Calculated properties

r2SCAN run on monoclinic hafnium oxide, Re atom occupying a Hf lattice site, N↑ − N↓ equivalent to 3 μB at q = 0 and 2 μB at q = -1 (remark: such energies were too low in their lab check) finished: vertical optical ionization energy, electron to the conduction band, initial charge state -1 = 1.43 eV